When a (21-31) slab of Pd7B3 (palladium boride) [P63mc, no. 186] is calculated with PBEsol, the E_surf is 1.81 J/m².

When a (110) slab of Ba2Sc2O5 (barium scandium oxide) [Pbam, no. 55] is calculated with r2SCAN+rVV10, the E_surf is 0.99 J/m².